Within DFT-r2SCAN, Dy2Ni2Al in Immm, #71 is found to have an interband ε_2 at 3 eV of 11 and an interband ε_2 at 5 eV of 5.8. Within DFT-r2SCAN, Ag3GaAl4 in Pmn21 is found to have an interband ε_2 at 0.5 eV of 168, an interband ε_2 at 0.75 eV of 106, an interband ε_2 at 1 eV of 73, an interband ε_2 at 1.25 eV of 54, an interband ε_2 at 1.5 eV of 42 and an interband ε_2 at 2 eV of 29.